1. wurtzite Si0.5Ge0.5 (space group P63mc): LDA polycrystalline longitudinal sound velocity 6.419 km/s, isotropic aggregate V_S 3.880 km/s, θ_D from elastic constants 466.1 K
2. AlGaAsSb (space group P3m1): GGA-PBEsol B_0 59 GPa